{"formula": "interstitial H in amorphous In-Ga oxide (In:Ga = 2:1)", "case": "180-atom sample no. 6, Fermi level at the conduction band minimum, against ½H2", "xc": "r2SCAN", "remark": "a learned potential made the glass; the activation energy is too high, to judge by measurements", "formation energy of the most stable site plus percolation barrier for migration, charge +1 [eV]": 0.01}